First-principles data

free-standing (100) slab of antipolar orthorhombic (Pbca) HfO2 with 6 cation layers, indexed on a 10.0 × 5.2 × 5.0 Å cell, with 2 HF taken up on each face per 26 Å² cell | LDA on r2SCAN+rVV10 geometries (remark: not checked against measurements; sensitive to the arrangement of H) | absolute difference in E_vac between the top and bottom surfaces 0.00 eV
freestanding Hf0.5Zr0.5O2 membrane with (001) faces and 6 cation layers, derived from the monoclinic P21/c polymorph, Hf and Zr in alternate planes, with 2 HCl taken up on each face per 27 Å² cell | r2SCAN+rVV10 (remark: not checked against measurements; sensitive to the arrangement of H) | absolute difference in E_vac between the top and bottom surfaces 0.16 eV | shift in bulk-based ionization potential from the bare-slab value (averaged over both surfaces) 1.29 eV
freestanding ZrO2 membrane with (100) faces and 6 cation layers, derived from the monoclinic P21/c polymorph, with 1 HCl taken up on each face per 28 Å² cell | HSE06 on r2SCAN+rVV10 geometries (remark: not checked against measurements; sensitive to the arrangement of H) | absolute difference in E_vac between the top and bottom surfaces 0.00 eV | shift in bulk-based ionization potential from the bare-slab value (averaged over both surfaces) 0.95 eV